Calculated properties

tetragonal TiWAl2Co2 (P-4m2) (2 + 2 superlattice) was studied in PBE, where its volume per atom equals 13.4 Å^3/atom.
Within PBEsol, orthorhombic ordered TiW0.5Mo0.5Si2 (Pmm2) is found to have a volume per atom of 14.3 Å^3/atom.